Computed values

With GGA-PBEsol, we obtain for a (11-20) film of MgZnSe2 (about 10 Å thick) a calculated band-gap energy of 2.26 eV. Calculations on ordered Ga0.5Al0.5P0.25As0.75 [No. 38] with PBE+D3 yield a cell volume per atom of 22.9 Å^3/atom.